Simulation summary

| formula | system | functional | remark | result |
|---|---|---|---|---|
| Cl on O's site in amorphous In-Zn oxide (In:Zn = 1:1) | at an O site originally bonded to In at 2.08 Å, In at 2.09 Å, In at 2.26 Å, In at 2.33 Å, Fermi level at the conduction band minimum, against ½Cl2 and ½O2 | HSE06 hybrid DFT | a learned potential made the glass; not checked against measurements; one site in one model; includes a lasting rearrangement of the glass | E_f (q = +1) 1.50 eV |
| Ir(CH2CHCH2) on Al/Ir-terminated IrAl(110) | - | optB88-vdW//rev-vdW-DF2 | the same calculation in rev-vdW-DF2 missed its lab check | formation energy relative to Ir(s), CH4(g) and H2(g) 2.96 eV |
| N(CH3)2 on Ni/Si-terminated NiSi(111) | - | optB88-vdW//rev-vdW-DF2 | the same calculation in rev-vdW-DF2 missed its lab check | E_form (ref. CH4(g), NH3(g), H2(g)) 0.56 eV |
| Cl_O defect in a-In-Ga-Zn-O with a cation ratio of In:Ga:Zn = 1:3:2 | O site originally coordinated by Ga (1.85 Å) and two In (2.09, 2.09 Å), EF at the CBM, referenced to ½Cl2 and ½O2 | HSE06 hybrid DFT | a learned potential made the glass; not checked against measurements; one site in one model | E_f (q = +1) 2.67 eV |